{"formula": "double perovskite Ca₂ScSbO₆", "xc": "DFT (r2SCAN)", "E(VB) − E(VB−1) [eV]": 0.00}
{"formula": "Cs₃Pm(PO₄)₂", "sg": "P3̄m1", "xc": "DFT (r2SCAN)", "E(VB) − E(VB−1) [eV]": 0.00}